First-principles data

crystal; space group; case; theory; remark; result
NiYb₂BaO₅; Immm, No. 71; under uniaxial strain of +1.5% in the [001] direction, other dimensions fixed; HSE; -; "average nearest-neighbor distance 2.192 Å; distance from nickel to the closest atom in its first coordination shell 1.864 Å; longest center-to-vertex distance in the Ni coordination polyhedron 1.864 Å"
SnGe₄Se₅; C2/m, No. 12; under uniaxial strain of +1% in the [100] direction, other dimensions fixed; r²SCAN; -; "average nearest-neighbor distance 2.762 Å; distance from selenium to the closest atom in its first coordination shell 2.703 Å; longest center-to-vertex distance in the Se coordination polyhedron 2.968 Å"
In₂AgMnTe₄; I-42m, No. 121; +3% equibiaxial strain in (001), other strain components zero; GGA-PBEsol; -; "average nearest-neighbor distance 2.763 Å; distance from indium to the closest atom in its first coordination shell 2.924 Å; longest center-to-vertex distance in the In coordination polyhedron 2.924 Å"
Cu₂CoMo; P4/mmm, No. 123; cell parameters taken from MoCoNi₂; GGA-PBEsol; -; "average nearest-neighbor distance 2.482 Å; average nearest-neighbor distance at the 12-coordinate Cu site 2.529 Å"
sigma-phase AlTa₂; -; +2.4% equibiaxial strain in (001), other strain components zero; r²SCAN; -; "average nearest-neighbor distance 2.699 Å; distance from tantalum to the closest atom in its first coordination shell 2.577 Å; longest center-to-vertex distance in the Ta coordination polyhedron 3.372 Å"
MoY₂Sr₃O₉; P-3m1, No. 164; cell parameters taken from Ba₃Y₂MoO₉; HSE; -; "average nearest-neighbor distance 2.181 Å; average nearest-neighbor distance at the 12-coordinate Sr site 3.023 Å"
AgCo₂Ru₂; I4mm, No. 107; cell parameters taken from Ru₂Co₂Cu; GGA-PBEsol; -; "average nearest-neighbor distance 2.447 Å; average nearest-neighbor distance at the 12-coordinate Ag site 2.639 Å"
GaNi₂Ca; P6₃/mmc, No. 194; cell parameters taken from LaNi₂Ga; r²SCAN; -; "average nearest-neighbor distance 2.502 Å; average nearest-neighbor distance at the 14-coordinate Ca site 3.218 Å"
rock-salt cadmium selenide; -; shear strain of +1.8% between the [110] and [001] directions; r²SCAN; -; "average nearest-neighbor distance 2.845 Å; distance from cadmium to the closest atom in its first coordination shell 2.845 Å; longest center-to-vertex distance in the Cd coordination polyhedron 2.846 Å"
Al₅Ag₃; Pmmm, No. 47; cell parameters taken from Ag₃Sn₅; r²SCAN; -; "average nearest-neighbor distance 2.981 Å; average nearest-neighbor distance at the 12-coordinate Al site 3.255 Å"
Al₅Cu₃NiIr; Cm, No. 8; shear strain of +3% between the [100] and [010] directions; r²SCAN; -; "average nearest-neighbor distance 2.446 Å; distance from aluminum to the closest atom in its first coordination shell 2.428 Å; longest center-to-vertex distance in the Al coordination polyhedron 2.960 Å"
hexagonal NiMg₂; P6₂22, No. 180; shear strain of +1.5% between the [11-20] and [1-100] directions; r²SCAN; -; "average nearest-neighbor distance 2.615 Å; distance from magnesium to the closest atom in its first coordination shell 2.622 Å; longest center-to-vertex distance in the Mg coordination polyhedron 3.375 Å"
CoIn2SiO6; R3; on the lattice of CoIn2GeO6; r²SCAN; -; "average nearest-neighbor distance 1.916 Å; average nearest-neighbor distance at the 6-coordinate Si site 1.841 Å"
MoV₂SrO₈; C2/m, No. 12; -2.25% equibiaxial strain in (010), other strain components zero; r²SCAN; -; "average nearest-neighbor distance 1.795 Å; distance from molybdenum to the closest atom in its first coordination shell 1.949 Å; longest center-to-vertex distance in the Mo coordination polyhedron 1.961 Å"
face-centered cubic Rn; -; -; HSE06+D3; doubtful: two programs disagree under rVV10; "average nearest-neighbor distance 4.780 Å; a-axis lattice constant 6.760 Å; average nearest-neighbor distance at the 12-coordinate Rn site 4.780 Å"
NbHfBa₂O₆; Fm-3m, No. 225; +3% equibiaxial strain in (111), other strain components zero; r²SCAN; -; "average nearest-neighbor distance 2.261 Å; distance from oxygen to the closest atom in its first coordination shell 2.084 Å; longest center-to-vertex distance in the O coordination polyhedron 2.129 Å"
CrGeO4; P-421m; on the lattice of MoGeO4; r²SCAN; -; "average nearest-neighbor distance 1.947 Å; average nearest-neighbor distance at the 6-coordinate Cr site 1.972 Å"
SnKCsF₆; P312, No. 149; cell parameters taken from CsTlSnF₆; HSE; -; "average nearest-neighbor distance 2.195 Å; average nearest-neighbor distance at the 6-coordinate K site 2.733 Å"
MoTi₄HfSi₄; P4/m, No. 83; under uniaxial strain of +2.4% in the [110] direction, other dimensions fixed; r²SCAN; -; "average nearest-neighbor distance 2.528 Å; distance from titanium to the closest atom in its first coordination shell 2.566 Å; longest center-to-vertex distance in the Ti coordination polyhedron 2.723 Å"
PbAuSeF; P4/nmm, No. 129; cell parameters taken from AgPbSeF; GGA-PBEsol; -; "average nearest-neighbor distance 2.666 Å; average nearest-neighbor distance at the 8-coordinate Au site 2.839 Å"
Ni₃PtFe₂; P4/mmm, No. 123; -2.4% equibiaxial strain in (001), other strain components zero; GGA-PBEsol; -; "average nearest-neighbor distance 2.454 Å; distance from platinum to the closest atom in its first coordination shell 2.503 Å; longest center-to-vertex distance in the Pt coordination polyhedron 2.606 Å"
Cu2CdSnS4; Pmm2; on the lattice of Cu2CdSnSe4; GGA-PBEsol; -; "average nearest-neighbor distance 2.425 Å; average nearest-neighbor distance at the 4-coordinate S site 2.509 Å"
PdHf₂O; Cmcm, No. 63; cell parameters taken from Hf₂PdN; r²SCAN; -; "average nearest-neighbor distance 2.374 Å; average nearest-neighbor distance at the 6-coordinate O site 2.277 Å"
ScSmSi; I4/mmm, No. 139; cell parameters taken from LuScSi; GGA-PBEsol; -; "average nearest-neighbor distance 2.823 Å; average nearest-neighbor distance at the 13-coordinate Sm site 3.303 Å"